DFT results

Task: estimate the DFT (PBE) result for SnZr3La2K2O12 [#107].
Answer: highest zone-centre vibration of the computed cell 800.8 cm⁻¹

Task: estimate the PET-MAD-S 1.6 (machine-learned potential) result for Tl6SiGeF14 [#65].
Answer: highest zone-centre vibration of the computed cell 717.7 cm⁻¹

Task: estimate the MACE-MPA-0 (machine-learned potential) result for Pb2TeS [#123].
Answer: highest zone-centre vibration of the computed cell 96.85 cm⁻¹

Q: What does DFT-LDA give for LuLaN2 [#123]?
A: The highest zone-centre vibration of the computed cell is 432.4 cm⁻¹.

Task: estimate the DFT (PBE) result for NbTaO5 [#8].
Answer: highest zone-centre vibration of the computed cell 949.3 cm⁻¹ and energy of mixing from Ta2O5 and Nb2O5 in the C2/m structure 1.951 meV/atom

Q: What does r2SCAN meta-GGA give for ZrHfSi2S2 [#74]?
A: The highest zone-centre vibration of the computed cell is 408.5 cm⁻¹ and the energy of mixing from ZrSiS and HfSiS in the P4/nmm structure is 0.864 meV/atom.

Q: What does DFT (PBE) give for CuPt-ordered InAlP2 [R3m]?
A: The highest zone-centre vibration of the computed cell is 408.4 cm⁻¹.

Task: estimate the MACE-MPA-0 (machine-learned potential) result for W2CrMoO12 [Pmm2].
Answer: highest zone-centre vibration of the computed cell 1062 cm⁻¹